- Cu<sub>5</sub>NiGa<sub>2</sub>S<sub>8</sub> (Imm2): r²SCAN volume 18 Å³/atom
- NaW3O8 (Amm2): r2SCAN, from the optical spectrum plasma energy of the free electrons 4.99 eV
- Sr<sub>2</sub>SiB<sub>2</sub>O<sub>7</sub> (P-42<sub>1</sub>m): r²SCAN net magnetic moment 0.0 μB/atom
- Cd2ZnI6 (Cm): r²SCAN volume 37 Å³/atom